Q: What does EAM (force field) give for Ta14MoW (space group Cmmm)?
A: The volume is 17.7 A^3/atom.